Computed values

Calculations on CdBe3Te4 (Cm) with LAK (remark: doubtful: it includes the strain energy of another functional's geometry) yield a ΔE$_{f}$ of -0.33 eV/atom. With optB88-vdW, we obtain for La2TiFeO6 (P4/mmm) (remark: doubtful: it includes the strain energy of another functional's geometry) a ΔE$_{f}$ of -3.30 eV/atom.